According to AM05, a 2D form of In$_{6}$Ga$_{2}$TeSe$_{7}$ (remark: doubtful) has an ionization potential (IP) of 5.60 eV.

According to HSE, the (10-10) Pb$_{2}$Sn$_{4}$S$_{3}$Se$_{3}$ surface (space group P-3m1) (d$_{slab}$ = 3.6 Å) has an ionization potential (IP) of 4.95 eV.

At the HISS level, the (110) surface of TlPS3 (space group Immm) (20.5 Å film) (remark: doubtful: the k-points may have missed a band edge, or a crossing of bands) shows an ionization potential (IP) of 6.70 eV.

At the GGA-PBEsol level, the (010) Na$_{2}$ZrSe$_{3}$ surface (space group C2/m) (d$_{slab}$ = 17.9 Å) shows an ionization potential (IP) of 5.69 eV.

According to r²SCAN, the (010) SrCuBiS$_{3}$ surface (space group P2$_{1}$/m) (d$_{slab}$ = 5.9 Å) has an ionization potential (IP) of 4.40 eV.

According to r2SCAN+D4, the (101) tristrontium aluminate surface (space group I4/mmm) (d$_{slab}$ = 7.4 Å) has an ionization potential (IP) of 4.75 eV.

At the HSE level, the (001) Mg$_{2}$ZnO$_{3}$ surface (space group P4/nmm) (d$_{slab}$ = 12.7 Å) shows an ionization potential (IP) of 5.74 eV.

According to r2SCAN+SOC, the (11-20) InB$_{2}$P$_{2}$As surface (space group P3m1) (d$_{slab}$ = 5.2 Å) has an ionization potential (IP) of 4.58 eV.

At the r2SCAN+D4 level, the (010) In$_{2}$Ga$_{3}$AsSb$_{4}$ surface (space group Imm2) (d$_{slab}$ = 6.6 Å) shows an ionization potential (IP) of 4.65 eV.

According to SG4, a 2D form of InSnTe has an ionization potential (IP) of 4.52 eV.

According to mBEEF, the (11-20) Mg$_{2}$CdZnTe$_{4}$ surface (space group R3m) (d$_{slab}$ = 11.2 Å) has an ionization potential (IP) of 5.91 eV.

According to GGA-PBEsol, the (100) HgZn$_{2}$SSe$_{2}$ surface (space group I-4m2) (d$_{slab}$ = 4.0 Å) has an ionization potential (IP) of 5.29 eV.

According to v2-sregTM, the (010) surface of InGaAlP3 (space group Cc) (5.9 Å film) has an ionization potential (IP) of 5.45 eV.

At the HSE06+D3 level, a 2D form of disodium hexachloropalladate (space group R-3) (N = 4 layers) (remark: doubtful: the cell may not be fully relaxed) shows an ionization potential (IP) of 8.65 eV.

According to HSE, a thin film exposing the (010) face of HCdOF (~11 Å thick, indexed on the ordered crystal's axes) has an ionization potential (IP) of 7.94 eV.

At the HSE level, the (100) PbTi$_{2}$O$_{5}$ surface (space group Pmmn) (d$_{slab}$ = 9.3 Å) shows an ionization potential (IP) of 6.19 eV.

According to GGA-PBEsol, the (101) surface of BaIn2Te4 (space group P4/nbm) (13.6 Å film) has an ionization potential (IP) of 5.22 eV.

At the HSE level, a 2D form of HfTiSSe$_{3}$ shows an ionization potential (IP) of 5.87 eV.

According to r²SCAN, a thin film exposing the (110) face of Cs$_{2}$RbScF$_{6}$ (roughly 13 angstroms thick, using the ordered phase's crystallographic axes, outermost fluorine atoms replaced by bromine) has an ionization potential (IP) of 5.02 eV.

According to HSE12, the (010) surface of In2AlP3 (space group Cm) (6.1 Å film) has an ionization potential (IP) of 5.95 eV.

At the GGA-PBEsol level, the (11-20) MgAuP surface (space group P3m1) (d$_{slab}$ = 4.1 Å) shows an ionization potential (IP) of 5.17 eV.

At the HSE level, the (11-20) CdInPSe surface (space group R3m) (d$_{slab}$ = 10.5 Å) shows an ionization potential (IP) of 5.91 eV.

At the rev-vdW-DF2 level, the (100) surface of InGaPSb (space group Pmm2) (14.7 Å film) shows an ionization potential (IP) of 4.47 eV.

According to GGA-PBEsol, the (100) Cd$_{2}$STe surface (space group Pmn2$_{1}$) (d$_{slab}$ = 13.1 Å) has an ionization potential (IP) of 5.58 eV.